Computed values

When the elementary step CH3CHC* → CH2CHC* + H* on Si-terminated MoSi2(10-11) (hexagonal phase) is calculated with rev-vdW-DF2 (remark: not checked against measurements), the Δ_rE for separately adsorbed species is 0.12 eV.
When c-[CH2CHCHCH2CHCHCHCH]* + O* → c-[CH2CHCHCHCHCHCHCH]* + OH* on Cu(111) is calculated with r²SCAN+rVV10//rev-vdW-DF2 (remark: not checked against measurements), the Δ_rE for separately adsorbed species is -0.84 eV.
When the reaction SiH2(NEt2)2 → SiH(NEt2)2* + H* (SiH2(NEt2)2 = bis(diethylamino)silane) at a full inhibitor layer of butanethiol (bound by BuSH → C4H9* + S* + ½ H2; 2.7 per nm²), less one molecule per cell, on clean W(110) surface (1.48 nm² cell) is calculated with rev-vdW-DF2//r²SCAN+rVV10 (remark: not checked against measurements), the reaction energy before product desorption, relative to the separated reactants is -2.81 eV.
We ran optB88-vdW//rev-vdW-DF2 on decomposition of adsorbed CCC to adsorbed C2 and adsorbed atomic carbon on Ni/Si-terminated NiSi(111) (remark: not checked against measurements; the surface itself rearranges) and found that its Δ_rE for separately adsorbed species is 0.21 eV.